DFT results

formula; symmetry; functional; remark; lowest optical phonon at the zone centre (negative if imaginary) [cm⁻¹]
Sc2ZnHfO6; R3; MACE-MPA-0+D3(BJ) (machine-learned potential); -; 116.4
LiC2S2; C2/m; HSE; -; 52.36
Ga2TeS; R3m; PET-OMat-S+D3(BJ) (machine-learned potential); -; 53.79
NaInCl4; I-4; HSE; doubtful: it relaxed to a cell whose proportions differ from the given one's by over 8%; 36.38